Simulation summary

Crystal, Symmetry, Case, Functional, Remark, me* [m_0]
ordered LiCl₀.₈Br₀.₂, I4/mmm, under 12 GPa, DFT (PBEsol), -, 0.40
NaI, Fm-3m, -, DFT (r2SCAN), -, 0.28
YSc2InN4, I-4m2, -1.6% uniaxial strain along [110], DFT (PBEsol), -, 0.27
Cd₃ZnS₃Se, Pm, uniaxial strain ε = +0.75% along [010], DFT (r2SCAN), -, 0.15
LaScAl2O6, R32, -, DFT (r2SCAN), -, 2.16
Na₄SeSO₈, F222, uniaxial strain ε = -1.2% along [100], DFT (PBEsol), -, 0.66
MnO₂, P4₂nm, -, DFT (PBE), -, 1.35
In₈TeSSe₆, R3m, -3% isotropic strain within the (0001) plane, r²SCAN+D3(BJ), -, 0.15
ScInSe2Te, R3m, -, PBE+D3(BJ), doubtful: the gap is so narrow that the bands may be inverted, 0.41
Bi₂Te₂Se, -, "2D sheet, biaxial strain ε∥ = +0.8%", SCAN, -, 0.10
ordered Ga₀.₅Al₁.₅O₃, R3, -, DFT (PBEsol), -, 0.38
BaSnO2, P4mm, -, SCAN, -, 0.50